## zinc-blende ZnSe (F-43m), +3% uniaxial strain along [001], other dimensions held
DFT (PBEsol) results
lowest zone-centre optic mode frequency (negative when imaginary): 197.6 cm⁻¹

## Pt3Cd (Pm-3m), +0.8% biaxial strain in the (001) plane
PET-MAD-S 1.6 (machine-learned potential) results
cell volume per atom: 16.2 Å^3/atom

## double perovskite Ba2ScNbO6 (Fm-3m)
CHGNet 0.3.0 (machine-learned potential) results
cell volume per atom: 14.5 Å^3/atom

## CuAgHgGeSe3Te (P1, #1)
r²SCAN+SOC results
remark: doubtful: it includes the strain energy of another functional's geometry
energy of mixing ΔE_mix (reference states: Ag2HgGeSe3Te and Cu2HgGeSe3Te, both in space group Cm): -0.033 meV per atom

## AgAl3 (Pmmm)
DFT (r2SCAN) results
cell volume per atom: 16.4 Å^3/atom

## BaMg2CdGa (I4mm, #107)
DFT (PBEsol) results
cell volume per atom: 26.7 Å^3/atom

## Al5Ni (P4/mmm)
EAM (force field) results
Voigt–Reuss–Hill shear modulus: 31.05 GPa
Young's modulus (Voigt–Reuss–Hill average): 82.59 GPa
elastic stiffness constant C11: 134.0 GPa
elastic stiffness constant C12: 56.58 GPa
elastic stiffness constant C13: 65.50 GPa
elastic stiffness constant C33: 93.86 GPa

## ordered Zr0.5Ti0.5Te2 (P2/m, #10), -3% uniaxial deformation along [001]
PBEsol+DMFT results
largest lasting magnetic moment of any d shell in the paramagnetic regime: 0.146 Bohr magnetons
maximum instantaneous local moment of a d shell: 1.545 Bohr magnetons
quasiparticle mass enhancement factor m*/m_b: 1.095

## Cd2SnSiAs4 (I-4)
r²SCAN+SOC results
calculated minimum direct band gap: 0.458 eV

## Ga3BP3Sb (P3m1, #156)
PET-OMAD-S (machine-learned potential) results
elastic stiffness constant C44: 29.69 GPa
Voigt-Reuss-Hill Poisson ratio ν_VRH: 0.310
empirical Vickers hardness estimate: 5.109 GPa
aggregate compressional wave velocity V_P: 5.154 km/s
transverse elastic wave velocity in the polycrystal: 2.703 km/s
Θ_D (elastic): 334.5 K

## Cs2ZrBr5I (I4mm, #107), (100) plane strained biaxially by +0.8%
DFT (LDA) results
calculated E_gap: 2.19 eV

## TiRhSn (P63/mmc, #194)
OFR2 results
E_form: -0.60 eV per atom

## HfSeH2 (Pmn21, #31), -2% uniaxial deformation along [100]
hybrid DFT (HSE06) results
cell volume per atom: 11.6 Å^3/atom

## TaWGeSi3 (P4mm, #99), (100) plane strained biaxially by +1.6%
DFT (r2SCAN) results
electronic DOS in a window of about ±0.2 eV centered on the Fermi energy: 0.228 states/eV per atom
E_strained − E_unstrained: 8.660 meV per atom
mean in-plane stress (negative in compression): 6.095 GPa

## YSc6GaN8 (Cmmm, #65)
DFT (r2SCAN) results
remark: without LO-TO splitting
highest-frequency Γ mode without LO–TO splitting: 648 cm⁻¹

## Nb2GaC MAX phase (P63/mmc, #194), (11-20) plane strained biaxially by -1.2%
DFT (r2SCAN) results
lowest zone-centre optic mode frequency (negative when imaginary): 86.56 cm⁻¹